First-principles data

optB88-vdW//rev-vdW-DF2 predicts that the reaction SiF3N(CH3)2* → N(CH3)2* + SiF3* on Ni/Si-terminated NiSi(111) (remark: not checked against measurements) has a Δ_rE for separately adsorbed species of -0.81 eV. r2SCAN+rVV10//rev-vdW-DF2 gives the reaction W(N(CH3)2)* + O* → W(CH3NCH2)* + OH* on W(110) (remark: this method puts whole depositions too far uphill) a Δ_rE for separately adsorbed species of 0.44 eV. rev-vdW-DF2//r2SCAN+rVV10 gives the reaction ZnEt* → Zn* + Et* (further dissociation; following ZnEt2 → ZnEt* + Et*; the grafted Zn is bonded to three Ir of the surface) on clean iridium (111) surface (in-plane supercell area 1.02 nm²) (remark: not checked against measurements) a reaction energy, E(products) − E(reactants) of 0.09 eV. RPBE//rev-vdW-DF2 predicts that the surface reaction cyclo[CH2CH2CH2CH2CH](ads) → cyclo[CH2CH2CH2CHCH](ads) + H(ads) on MnP-type RhSi(011) (Si termination, b < a < c setting) (remark: not checked against measurements) has a Δ_rE for separately adsorbed species of 0.54 eV. rev-vdW-DF2 predicts that CH2CH(a) → CH2(a) + CH(a) at the Al-terminated RuAl(100) surface (remark: not checked against measurements) has a Δ_rE for separately adsorbed species of 0.71 eV. RPBE//rev-vdW-DF2 predicts that the H-elimination step cyclo[C(CH2CH3)CHCH(O)CHCHCH]* → cyclo[C(CHCH3)CHCH(O)CHCHCH]* + H* on an Mo(111) slab (remark: not checked against measurements) has a Δ_rE for separately adsorbed species of -0.24 eV. RPBE//r2SCAN+rVV10 predicts that the reaction SiH2Cl* → SiHCl* + H* (decomposition of an adsorbed fragment; the group's H moves to a surface Ge atom that is bonded to its site, and its Si atom bonds to a surface Ge atom that is bonded to its site) at neighbouring atoms of two dimers in one row (Ge-SiH2Cl and Ge-Cl) on (001)-(2×1) surface of Ge, clean away from the reaction site (in-plane supercell area 2.56 nm²) (remark: not checked against measurements; a state with two lone dangling bonds may have a lower, spin-polarized form) has a reaction energy, E(products) − E(reactants) of 0.56 eV. optB88-vdW//r2SCAN+rVV10 predicts that the reaction O-H* + HfCp(NMe2)3 → O-Hf(C5H5)(NMe2)2* + HNMe2 (HfCp(NMe2)3 = (cyclopentadienyl)tris(dimethylamido)hafnium) at a full inhibitor layer of butyl(dimethylamino)dimethylsilane (bound by SiMe2(nBu)(NMe2) + H* → SiC6H15* + C2H7N; 2.1 per nm²) on amorphous SiO2 with 4.1 OH per nm² (1.45 nm² cell) (remark: not checked against measurements; one patch of a glass that a learned potential made; the separated products may be too high; the slab has a lower form) has a ΔE, separated reactants → separated products of -0.86 eV. RPBE//rev-vdW-DF2 predicts that the elementary step CH2N* → CH2* + N* on Si-terminated MoSi2(10-11) (hexagonal phase) (remark: not checked against measurements) has a Δ_rE for separately adsorbed species of -0.40 eV. rev-vdW-DF2 predicts that the reaction Si2H6* → SiH3SiH2* + H* on Rh(111) precovered with 6.0 Cl per nm² (1.01 nm² cell) (remark: not checked against measurements; it may split as it lands; a bond is so stretched that an adsorbate may be little more than its pieces; an adsorbed state may be short-lived) has a Δ_rE for separately adsorbed species of -3.01 eV. r2SCAN+rVV10//rev-vdW-DF2 gives the CHOH* → CH* + OH* step on the Si-terminated ZrSi2(021) slab (bulk axes ordered c < a < b) (remark: not checked against measurements) a Δ_rE for separately adsorbed species of -2.26 eV. RPBE//r2SCAN+rVV10 predicts that the reaction H2 → H* + H* on clean RuO2(110) (in-plane cell area 1.18 nm²) (remark: not checked against measurements; its electronic state is in doubt; r2SCAN+rVV10's magnetism here may be an artefact) has a reaction energy from the separated reactants to the adsorbed products of -0.66 eV. r2SCAN+rVV10 predicts that the etch step (*N)2(*NH)SiBr + HF(g) → (*N)2SiBrF···*NH2 (HF adding across the Si-N back bond (to *NH)) on β-Si3N4(0001) with 6.0 × 10¹⁴ NH2/cm² and 6.0 × 10¹⁴ NH/cm² (A_cell = 1.50 nm²) (remark: not checked against measurements; other bonds change too; the product isn't quite the equation's) has an energy of the product state with respect to the non-interacting reactants of -0.95 eV. optB88-vdW//rev-vdW-DF2 gives hydrogen transfer from adsorbed C2H6 to the N-terminated ε-TaN(10-11) surface to form adsorbed C2H5 (remark: not checked against measurements) a Δ_rE for separately adsorbed species of -0.93 eV. ωB97M-V//r2SCAN+rVV10 gives the reaction O-H* + Sn(OMe)4 → O-Sn(OMe)3* + MeOH (first ligand exchange) on hydroxylated wurtzite ZnO(0001), with 5.6 bridging OH per nm² (1.08 nm² cell) (remark: not checked against measurements; the polar slab has an unscreened field) an energy of reaction between isolated reactants and isolated products of -1.92 eV, a reaction energy for the lowest-energy site found, between separated reactants and separated products of -2.07 eV, an E(adsorbed products) − E(separated reactants), before desorption of -2.60 eV and a ΔE_des of the gaseous product of 0.67 eV. optB88-vdW//rev-vdW-DF2 gives the reaction HMe-amd* → Me-amd* + H* on Si-terminated NiSi2(111) (HMe-amd: N,N'-dimethylacetamidine, Me-amd: N,N'-dimethylacetamidinate) (remark: not checked against measurements) a Δ_rE for separately adsorbed species of -0.41 eV.